Computed values

- monoclinic ScInO₃ [P2/m]: DFT-PBEsol crystallographic density Dx 3.479 g/cc, nearest-neighbor distance averaged over all atoms 1.956 angstrom, unit-cell edge length a 5.197 angstrom, b-axis lattice constant 3.476 angstrom, c lattice constant 10.98 angstrom, lattice parameter β (conventional cell) 90.15 degrees
- rhombohedral W₇Co₆ [R3̄m], -1.2% (101̄0) biaxial strain: DFT-HSE06 calculated band gap 0.0 eV
- orthorhombic ordered Ta₁.₅Nb₀.₅WCo [Pmm2], at the lattice parameters of Ta₃NbW₂Ru₂: DFT-HSE06 N(E) within ~0.2 eV of EF 0.540 states/eV per atom, spin polarization near EF 53.60 %, max. atomic spin moment ms 1.878 μ_B
- AgIn2F7 [R-3m], -0.75% uniaxial strain along [0001]: DFT-PBEsol calculated smallest direct gap 0.502 eV
- NaBaAgTiS4 [I-4]: DFT-HSE06 conduction-band effective mass 1.28 m₀
- orthorhombic Nb₆W₅Ni [Immm]: DFT-r2SCAN atomic volume 16 Å³ per atom
- rhombohedral NaLuAg₂Cl₆ [R3], pressurized to 6 GPa: MACE-MPA-0 (machine-learned potential) atomic volume 22 Å³ per atom
- rhombohedral Bi₂S₂Se [R3̄m]: rev-vdW-DF2 harmonic average of the effective mass of holes over crystal directions 0.412 m₀, polycrystalline shear modulus in the Voigt-Reuss-Hill approximation 21.77 GPa, Young's modulus E in the Hill approximation 54.06 GPa, stiffness matrix element C11 86.40 GPa, stiffness matrix element C12 26.06 GPa